We ran r2SCAN on r2SCAN+rVV10 geometries on a surface Si atom (bonded to 3 Si, and to N of the adsorbate; 0.4 Å below the adsorbate-free surface's top heavy atom) beside intact adsorbed HNMe2 on bare Si(100), with buckled dimers (p(2×2)) (coverage 0.85 per nm²) and found that its Q_Bader of Si (ground state) is 0.25 e and its final-state Bader charge of Si, including the core-hole charge is -0.57 e.
We ran r2SCAN on r2SCAN+rVV10 geometries on a surface Si atom (bonded to 3 O, and to F of the adsorbate; 1.5 Å below the adsorbate-free surface's top heavy atom) beside reacted HfF4 (split into F2Hf (on O) and 2 × F (on Si)) on dehydrated amorphous SiO2 with strained, exposed Si sites and 1.4 free OH/nm² (adsorbate coverage of 0.69 per nm²) (remark: one small patch, and a learned potential made the glass; the surface is metastable, as it has a lower form; other products may be lower) and found that its Q_Bader of Si (ground state) is 3.25 e and its final-state Bader charge of Si, including the core-hole charge is 3.51 e.
We ran r2SCAN on r2SCAN+rVV10 geometries on a surface Si atom (bonded to 3 Co and Si, and to Mo of the adsorbate; 0.1 Å above the adsorbate-free surface's top heavy atom) beside intact adsorbed Mo(CO)6 on clean CoSi2(111) surface with Si–Co–Si trilayer termination (adsorbate coverage of 0.91 per nm²) (remark: at best metastable, as a reacted form is lower) and found that its Q_Bader of Si (ground state) is 0.47 e and its final-state Bader charge of Si, including the core-hole charge is -0.41 e.
When P on Si's site next to a vacancy of Si in β-Si3N4 (P63/m) (charge -3) is calculated with r2SCAN, the Si Bader charge averaged over 2 atoms located 3.1 Å from the center of the defect is 3.08 e, the N Bader charge averaged over 2 atoms located 3.1 Å from the center of the defect is -2.22 e, the Si Bader charge averaged over 3 atoms located 3.4 Å from the center of the defect is 3.08 e and the Si Bader charge averaged over 2 atoms located 4.5 Å from the center of the defect is 3.07 e.
When a surface Si atom (bonded to 4 Ni, and to B of the adsorbate; 0.1 Å above the adsorbate-free surface's top heavy atom) beside reacted BCl3 (split into BCl2 (on Ni and Si) and Cl (on Si)) on bare NiSi(010), in the setting Pnma, whose b is the shortest axis (coverage 0.89 per nm²) is calculated with r2SCAN on r2SCAN+rVV10 geometries (remark: the thin slab distorts; the surface is metastable, as it has a lower form; other products may be lower), the Q_Bader of Si (ground state) is 0.56 e and the final-state Bader charge of Si, including the core-hole charge is -0.37 e.
We ran r2SCAN on the complex formed by an O antisite on the N site and a Si monovacancy (O_N–V_Si) in Si2N2O (No. 36) (charge -3, atom: Si with 3 O at 1.60 to 1.67 Å and 1 N at 1.73 Å, part of the defect) and found that its QTAIM atomic charge of Si in the ground state is 3.19 e and its defect-induced change in the Bader charge on silicon is 0.06 e.
When a Si atom (in Cl2HSi; bonded to H and 2 Cl, and to O of the surface) of reacted SiHCl3 (split into Cl2HSi (on O) and Cl (on Ga)) on amorphous InGaZnO4 with a surface OH density of 6.9 nm⁻² (adsorbate coverage of 0.86 per nm²) is calculated with r2SCAN on r2SCAN+rVV10 geometries (remark: one small patch, and a learned potential made the glass; the surface is metastable, as it has a lower form; other products may be lower), the Q_Bader of Si (ground state) is 2.90 e, the final-state Bader charge of Si, including the core-hole charge is 2.47 e and the adsorbate Bader electron gain in the core-hole state (overstates charge transfer) is 0.31.
When a Si atom (bonded to 2 N and 2 C) of intact adsorbed SiMe2(NMe2)2 on bare NiAl(110) (coverage 1.08 per nm²) is calculated with r2SCAN on r2SCAN+rVV10 geometries (remark: the hole is probably overscreened in this small cell), the final-state Bader charge of Si, including the core-hole charge is 2.30 e and the adsorbate Bader electron gain in the core-hole state (overstates charge transfer) is 0.40.